DFT results

monoclinic Zn2HfTiN4 (P2/m) by PBEsol -> isotropic shear modulus μ (Hill approximation) 64.05 GPa, E_Hill 175.0 GPa, max. Γ phonon freq. (computed cell) 673.5 cm-1, νH 0.366, vL (polycrystal) 6.045 km s⁻¹, transverse elastic wave velocity in the polycrystal 2.778 km s⁻¹